Computed values

Q: What does DFT (r2SCAN) give for Sr2YZn4Si4 [Immm]?
A: The mean interband ε″ (800–2500 nm) is 14.

Q: What does DFT (r2SCAN) give for Ag2InAl2 [P4/mbm]?
A: The mean interband ε″ (800–2500 nm) is 67.